DFT results

Crystal; Symmetry; Theory; Remark; ΔH_f [eV per atom]; measured
Hf3 N1 V1; Cmcm; SevenNet-0 (machine-learned potential); -; -0.71; -
Ga4 In1 O12 Sc3; C2/m; MACE-MPA-0 (machine-learned potential); -; -2.60; -
Ag1 Ga6 Sr1; P4/mmm; DFT-PBEsol; -; -0.29; -
Ag1 Cl6 Cu1 Tl2; I4/mmm; DFT-r2SCAN; -; -0.90; -
Hg1 Na1 Se1; C2/m; r2SCAN-L; doubtful: it includes the strain energy of another functional's geometry; -0.65; -
Ag1 F6 Te1; Fm-3m; DFT-HSE06; doubtful: it includes the strain energy of another functional's geometry; -1.76; -
Co3 Nb5 Ni3 Ti1; Imm2; BEEF-vdW; doubtful: it includes the strain energy of another functional's geometry; -0.16; -
Au2 Co1 La5; Pbam; DFT-r2SCAN; -; -0.49; -
Al1 Ga4 La1; Cmcm; r2SCAN+SOC; doubtful: it includes the strain energy of another functional's geometry; -0.36; -
Bi2 Hf1 O1 S5 Sr1; P1; SCAN; doubtful: it includes the strain energy of another functional's geometry; -1.38; -
Fe2Si; P-62m; r2SCAN+rVV10; doubtful: it includes the strain energy of another functional's geometry; -0.24; Fe2Si (phase not stated): formation enthalpy -77.9 kJ/mol
La1 Pd1 Ru1 Y1; F-43m; DFT-HSE06; doubtful: it includes the strain energy of another functional's geometry; -0.60; -